Calculated properties

Eu2SiN2O2 (P-3m1) by PBEsol -> formation energy -1.62 eV/atom
HfRu4Zn2Ge (P4/mmm) by MACE-MPA-0 (machine-learned potential) -> formation energy -0.29 eV/atom
Ta5W3 (P4/mmm) by SevenNet-l3i5 (machine-learned potential) -> formation energy -0.11 eV/atom
YSc2AlN4 (Cm) by r2SCAN -> formation energy -1.83 eV/atom
Sr2In6Cd (P-3m1) by OFR2 (remark: doubtful: it includes the strain energy of another functional's geometry) -> formation energy -0.38 eV/atom
Zr3CuAs (Cmcm) by HSE06 (remark: doubtful: it relaxed to a cell whose proportions differ from the given one's by over 8%) -> formation energy -0.50 eV/atom
Cu2CdPbS3Te (Cm) by HSE06 -> formation energy -0.36 eV/atom
In4NPBi2 (P3m1) by AM05 (remark: doubtful: it includes the strain energy of another functional's geometry) -> formation energy 0.18 eV/atom
RbKMg2BiSb (Aem2) by SevenNet-0 (machine-learned potential) -> formation energy -0.54 eV/atom
PtRh3Al4 (Im-3m) by MACE-MPA-0 (machine-learned potential) -> formation energy -1.06 eV/atom
C21H12OTe2 (P2/c) by HSE06+D3(BJ) -> formation energy 0.09 eV/atom
LaNi4In (Cmmm) by WC (remark: doubtful: it includes the strain energy of another functional's geometry) -> formation energy -0.26 eV/atom
PdPt4 (C2/m) by PBEsol -> formation energy -0.02 eV/atom
Ag2BaNb2O7 (I4/mmm) by LDA -> formation energy -2.47 eV/atom
Na2AgAuTe2 (Amm2) by r2SCAN -> formation energy -0.61 eV/atom
SrPdNiGa5 (Imm2) by LDA (remark: doubtful: it includes the strain energy of another functional's geometry) -> formation energy -0.53 eV/atom
C6H14As4O4Te2 (P-1) by HSE06+D3(BJ) (remark: doubtful: it includes the strain energy of another functional's geometry) -> formation energy -0.01 eV/atom
CaSbSe2F (P4/nmm) by r2SCAN+D3(BJ) -> formation energy -1.88 eV/atom
CuTaVO6 (P-1), ordered P-1 structure with 67% unlike-atom pairs by PBEsol (remark: not the ground state) -> formation energy -2.14 eV/atom
HfZrTiO6 (I4mm) by RPA@r2SCAN -> formation energy -3.39 eV/atom
Cs3MoO3Br3 (R3) by HSE06 -> formation energy -1.84 eV/atom
AgAlSe2 (P42/m) by HSE06 -> formation energy -0.74 eV/atom
Mn2ZnAu3 (Cmmm) by r2SCAN (remark: doubtful: it includes the strain energy of another functional's geometry) -> formation energy -0.27 eV/atom
Mn2FePb (P4/mmm) by MACE-MPA-0 (machine-learned potential) (remark: doubtful: it relaxed to a cell whose proportions differ from the given one's by over 8%) -> formation energy 0.39 eV/atom